- theta-alumina, pair made of fluorine replacing oxygen and magnesium replacing aluminum, charge +1, spin 1/2, on the O site with 3 Al at a mean 1.83 Å and the Al site with 6 O at a mean 1.93 Å, about C1 symmetry, nucleus: Al with 6 O at 1.87 to 1.98 Å, 1.98 Å from the atom with the most spin: HSE06 (remark: HSE06, which gave the structure, may spread the hole too far; the isotropic part lacks core polarization) ²⁷Al Fermi contact coupling A_iso -15.0 MHz, ²⁷Al dipolar hyperfine coupling b (A∥ = a_iso + 2b) 1.00 MHz
- wurtzite AlN [P63mc], S on N's site next to Zr on Al's site, charge +1, spin 1/2, about Cs symmetry, nucleus: Al with 3 N at 1.85 to 1.86 Å and 1 S at 2.20 Å, 3.75 Å from the atom with the most spin, mean of 2 alike: DD-PBE0 on HSE06 geometries (remark: the isotropic part lacks core polarization) ²⁷Al Fermi contact coupling A_iso 6.75 MHz, ²⁷Al dipolar hyperfine coupling b (A∥ = a_iso + 2b) 0.90 MHz